According to r2SCAN+U, a pair of Ca_Fe and Fe_Ca antisite defects in distorted infinite-layer FeCaO2 (charge: 0) has a site-exchange energy for two neighboring atoms of 1.85 eV.
According to r²SCAN, a pair of Ge_W and W_Ge antisite defects in W5Ge3 (I4/mcm) (charge: 0) has a site-exchange energy for two neighboring atoms of 1.18 eV.
According to r2SCAN+U, a pair of Mn_Sr and Sr_Mn antisite defects in cubic Mn7SrO12 (charge: 0) has a site-exchange energy for two neighboring atoms of 3.24 eV.
According to r²SCAN, a pair of Pd_Ta and Ta_Pd antisite defects in PdTa (P4/nmm) (charge: 0) has a site-exchange energy for two neighboring atoms of 1.89 eV.
According to r²SCAN, a pair of Mg_Zn and Zn_Mg antisite defects in ordered Mg0.125Zn0.875Se (F-43m) (charge: 0) has a site-exchange energy for two neighboring atoms of -0.09 eV.
At the r²SCAN level, a pair of Al_Ca and Ca_Al antisite defects in brownmillerite-type dicalcium aluminate (charge: 0) shows a site-exchange energy for two neighboring atoms of 3.57 eV.
At the r²SCAN level, Mg and Sr on each other's sites in SrMg2Au (Cmcm) (charge: 0) shows a site-exchange energy for two neighboring atoms of 1.42 eV.
At the r²SCAN level, Pd and Rh on each other's sites in Ba8RhPd5 (I-4) (charge: 0) shows a site-exchange energy for two neighboring atoms of -0.03 eV.
According to r²SCAN, Cu and Si on each other's sites in Nb5Cu4Si4 (I4/m) (charge: 0) has a site-exchange energy for two neighboring atoms of 2.05 eV.
According to r²SCAN, Fe and Ni on each other's sites in Fe7Ni (Im-3m) (charge: 0) has a site-exchange energy for two neighboring atoms of 0.02 eV.
At the r²SCAN level, a pair of Cr_Sn and Sn_Cr antisite defects in Heusler SnCrRu2 (charge: 0) shows a site-exchange energy for two neighboring atoms of 1.61 eV.
At the r²SCAN level, the Sn–V exchange defect in SnV3 (Pm-3n) (charge: 0) shows a site-exchange energy for two neighboring atoms of 1.96 eV.
According to r2SCAN+rVV10, the Cu–V exchange defect in VCuO4 (Imma) (charge: 0) has a site-exchange energy for two neighboring atoms of 0.64 eV.
At the r2SCAN+rVV10 level, a pair of In_Te and Te_In antisite defects in In2TeSe2 (I4_1md) (charge: 0) (remark: ends as another defect, in which an exchanged atom lies far from the site that it was given) shows a site-exchange energy for two neighboring atoms of 3.73 eV.
At the r2SCAN+rVV10 level, a pair of Mn_Nb and Nb_Mn antisite defects in NbMn2Se6 (C2/m) (charge: 0) shows a site-exchange energy for two neighboring atoms of 0.04 eV.
According to r²SCAN, a pair of Hf_O and O_Hf antisite defects in orthorhombic-I hafnium oxide (charge: 0) (remark: ends as another defect, in which an exchanged atom lies far from the site that it was given) has a site-exchange energy for two neighboring atoms of 7.06 eV.
According to r²SCAN, a pair of Ca_Mg and Mg_Ca antisite defects in huntite (CaMg3C4O12) (charge: 0) has a site-exchange energy for two neighboring atoms of 1.25 eV.
At the r2SCAN+rVV10 level, a pair of Au_Bi and Bi_Au antisite defects in cubic BiAuCa (charge: 0) shows a site-exchange energy for two neighboring atoms of 3.64 eV.
At the r2SCAN+rVV10 level, a pair of Mo_O and O_Mo antisite defects in α-molybdenum trioxide (charge: 0) (remark: ends as another defect, in which an exchanged atom lies far from the site that it was given) shows a site-exchange energy for two neighboring atoms of 7.71 eV.
At the r²SCAN level, a pair of Al_Ni and Ni_Al antisite defects in Al3Ni2La5 (Cmcm) (charge: 0) shows a site-exchange energy for two neighboring atoms of 1.02 eV.
According to r²SCAN, a pair of Fe_Mn and Mn_Fe antisite defects in FeMnGe (P-3m1) (charge: 0) has a site-exchange energy for two neighboring atoms of 0.33 eV.
According to r²SCAN, a pair of Cu_Si and Si_Cu antisite defects in CuSi2P3 (Imm2) (charge: 0) has a site-exchange energy for two neighboring atoms of 1.44 eV.
According to r²SCAN, a pair of Ge_N and N_Ge antisite defects in phenacite-type germanium nitride (charge: 0) (remark: ends as another defect, in which an exchanged atom lies far from the site that it was given) has a site-exchange energy for two neighboring atoms of 7.18 eV.
At the r2SCAN+rVV10 level, a pair of Si_Te and Te_Si antisite defects in Ga2SiTe (I-42d) (charge: 0) shows a site-exchange energy for two neighboring atoms of 0.66 eV.
At the r2SCAN+rVV10 level, a pair of N_S and S_N antisite defects in C12H8CdN8S2 (P-1) (charge: 0) (remark: ends as another defect, in which an exchanged atom lies far from the site that it was given) shows a site-exchange energy for two neighboring atoms of 0.48 eV.
According to r²SCAN, a pair of In_Ti and Ti_In antisite defects in Ti4InN3 (P6_3/mmc) (charge: 0) has a site-exchange energy for two neighboring atoms of 4.11 eV.
At the r²SCAN level, a pair of As_Ga and Ga_As antisite defects in α-quartz-type gallium arsenate (P3_121) (charge: 0) shows a site-exchange energy for two neighboring atoms of 3.15 eV.
According to r²SCAN, a pair of Pt_Si and Si_Pt antisite defects in alpha-diplatinum silicide (charge: 0) has a site-exchange energy for two neighboring atoms of 4.13 eV.
At the r²SCAN level, a pair of Al_Nb and Nb_Al antisite defects in Al2Nb3C (P4_132) (charge: 0) shows a site-exchange energy for two neighboring atoms of 2.95 eV.
At the r²SCAN level, a pair of Gd_Sr and Sr_Gd antisite defects in GdSr2O4 (Pbam) (charge: 0) shows a site-exchange energy for two neighboring atoms of 0.81 eV.
According to r2SCAN+rVV10, a pair of Ga_Se and Se_Ga antisite defects in delta-gallium selenide (P6_3mc) (charge: 0) has a site-exchange energy for two neighboring atoms of 3.86 eV.
At the r²SCAN level, a pair of C_Mo and Mo_C antisite defects in gamma-molybdenum monocarbide (charge: 0) (remark: ends as another defect, in which an exchanged atom lies far from the site that it was given) shows a site-exchange energy for two neighboring atoms of 14.15 eV.